First-principles data

Compound	Space group	System	Functional	Ratio of the best axis's peak power factor with holes at 900 K by AMSET to the worst axis's at that doping	Peak figure of merit with holes at 900 K for an assumed lattice	Holes' deformation potential [eV]	Electronic permittivity, as AMSET was given it	Static permittivity, as AMSET was given it	Polar phonon's effective energy [meV]
ZrRuTe	F-43m	temperature: 900, carriers: holes, doping: 19	r2SCAN	1.0	2.71	1.3	15.7	26.0	33